According to HSE06, Zr6GeSb2 (P-62m) (remark: doubtful: it includes the strain energy of another functional's geometry) has a formation energy of -0.85 eV atom⁻¹.

According to HSE06, the (001) surface of ZrMoGe (Pnma) (12.4 Å film) has an electron work function of 4.22 eV.

At the r²SCAN level, Sb<sub>Se</sub> (site 4 of 8) in Zn<sub>3</sub>HgCd<sub>4</sub>Se<sub>8</sub> (No. 156) (1-in-24 replacement) shows a substitution energy of 2.61 eV.

At the r²SCAN level, Cu<sub>4</sub>AgTi<sub>3</sub> (No. 25) shows a cell parameter a of 2.651 angstrom, a unit cell dimension b of 8.982 angstrom and a unit cell dimension c of 4.735 angstrom.

At the GGA-PBEsol level, Cl<sub>O</sub> in La<sub>5</sub>Si<sub>3</sub>O (No. 193) (1-in-4 replacement) shows a substitution energy of 2.34 eV.

At the MS-B86bl level, the (100) surface of SrS3 (Aea2) (16.9 Å film) (remark: doubtful: this method may have relaxed the cell to another structure than the given one) shows a valence band maximum below the vacuum level of 4.78 eV.

According to HSE12, a slab model of the (001) surface of ScTbGe (roughly 8 Å in thickness, outermost Tb sites occupied by Lu) has a density of electronic states g(E) within roughly 0.2 eV on either side of the Fermi level of 0.901 states/eV per atom.

At the GGA-PBEsol level, neutral Tl<sub>Si</sub> in MnTl<sub>2</sub>SiSe<sub>4</sub> (No. 121) (32-atom cell, chemical potentials of the pure elements) (remark: not the ground state) shows an E<sub>f</sub> of 1.49 eV.

At the LDA level, neutral Pd<sub>Sc</sub> in PdPtSc<sub>2</sub> (No. 225) (32-atom cell, chemical potentials of the pure elements) (remark: doubtful: it includes the strain energy of another functional's geometry) shows an E<sub>f</sub> of 0.90 eV.

According to r2SCAN+D3(BJ), a nanosheet of BiSb<sub>5</sub>Se<sub>6</sub>Te<sub>3</sub> (No. 8) (number of layers: 2) has a theoretical smallest valence-to-conduction band gap at the same k-point of 0.814 eV.

According to HSE06, the Sn<sub>2</sub>Ag<sub>8</sub>Mg (1 1 0) surface (No. 12) (film thickness 7.9 Å) has an electron work function of 4.15 eV.

At the HISS level, the (100) surface of Ni2HfGe2 (I4/mmm) (3.8 Å film) shows a density of electronic states g(E) within roughly 0.2 eV on either side of the Fermi level of 0.398 states/eV per atom.

According to HSE06, the (11-20) surface of CaPtP (P-6m2) (10.0 Å film) (remark: doubtful) has an electron work function of 4.17 eV.

At the r²SCAN level, the PtSeTe (0 1 0) surface (No. 11) (film thickness 5.9 Å) (remark: doubtful: it includes the strain energy of another functional's geometry) shows a surface formation energy of 0.81 J/m².

According to GGA-PBEsol, P substituting for Sb in Ca6PdSb2 (P-62m) (1 in 6) has a substitution energy of 0.10 eV.

At the r2SCAN+D3(BJ) level, Cu<sub>3</sub>Pd<sub>7</sub> (No. 12) shows a density of electronic states g(E) within roughly 0.4 eV on either side of the Fermi level of 0.938 states/eV per atom.